First-principles data

We ran DFT-PBEsol on La₂CoO₄ in #139 (biaxially strained by +2% in the (001) plane, cell otherwise fixed) and found that its net moment is 0.25 μB/atom.